Simulation summary

GeSn<sub>2</sub>S<sub>6</sub> (space group R-3) by HSE06+D3(BJ) -> stiffness matrix element C13 14.02 GPa, stiffness matrix element C33 40.00 GPa, stiffness matrix element C44 13.25 GPa, Hill-averaged Poisson ratio 0.234
PbCaF<sub>6</sub> (space group Fm-3m) by r2SCAN -> ε(0) 5.1
ScTiZn (space group P4/nmm) by r2SCAN -> density of states N(E) averaged over approximately E<sub>F</sub> ± 0.2 eV 0.714 states/eV per atom, direction-averaged Drude plasma frequency 2.965 eV, basal-plane Drude plasma energy ħω_p 3.406 eV, bare c-axis plasma frequency ω<sub>p</sub>,c 1.778 eV, direction-averaged resistivity scaling figure of merit (ρ<sub>0λ</sub>) 17.54 10⁻¹⁶ Ω m², ab-plane ρ × λ 13.21 10⁻¹⁶ Ω m²
Fr<sub>2</sub>AsCl<sub>5</sub> (space group I4mm) by r2SCAN+SOC -> calculated lowest direct band-gap energy E<sub>dir</sub> 3.666 eV
CoAl (space group Pmmn) by PBEsol -> magnetic moment per atom 0.05 μB per atom
Bi<sub>3</sub>Sn<sub>2</sub>Zn<sub>2</sub>As (space group C2) by SG4 -> density of states N(E) averaged over approximately E<sub>F</sub> ± 0.2 eV 0.070 states/eV per atom
NiAu2CuSn2 (space group Immm), +1.5% uniaxial strain along [001] by HSE06 -> lowest zone-center optical phonon frequency (negative if imaginary) 45.50 cm^-1
Zn<sub>5</sub>S<sub>2</sub>SeTe<sub>2</sub> (space group R3m) by PET-OMat-S (machine-learned potential) -> stiffness matrix element C44 22.02 GPa, Hill-averaged Poisson ratio 0.290, polycrystalline longitudinal sound velocity 4.180 km/s, transverse wave speed c<sub>T</sub> in a polycrystalline solid 2.272 km/s, elastic Debye temperature θ<sub>D</sub> 259.8 K
Zn<sub>4</sub>BeSSe<sub>4</sub> (space group R3m) by HSE06 -> mean atomic volume 21.3 Å^3/atom
tetragonal scheelite VBiO<sub>4</sub> (space group I4<sub>1</sub>/a) by rev-vdW-DF2 -> calculated lowest direct band-gap energy E<sub>dir</sub> 2.217 eV
AlCu<sub>2</sub>Au (space group Pmmm) by LDA -> density of states N(E) averaged over approximately E<sub>F</sub> ± 0.2 eV 0.318 states/eV per atom, ⟨v<sub>F</sub>⟩ 9.266 10⁵ m/s
Mg3AgCu2 (space group P4/mmm) by HSE06 -> density of states N(E) averaged over approximately E<sub>F</sub> ± 0.2 eV 0.287 states/eV per atom
NbTiGe<sub>4</sub> (space group F222) by HISS -> mean atomic volume 15.6 Å^3/atom
Ta2WSnS8 (space group P3m1) by r2SCAN+rVV10 -> density of states N(E) averaged over approximately E<sub>F</sub> ± 0.4 eV 0.351 states/eV per atom
CdPbBr<sub>2</sub>I<sub>2</sub> (space group C2/m), shear strain of +3.38% between the [010] and [001] directions by LDA -> strain-induced change in total energy 1.396 meV atom⁻¹, tangential stress 0.397 GPa
Cs2PbI4 (space group C2/m) by r2SCAN (remark: without LO-TO splitting) -> highest Γ-point phonon frequency 93 cm^-1